Computed values

[DFT (PBE)] cubic IrMgO6Sr2 (Fm-3m), (001) in-plane biaxial strain of -3.6%, no out-of-plane cell relaxation (remark: not the ground state): net moment = 0.14 μB per atom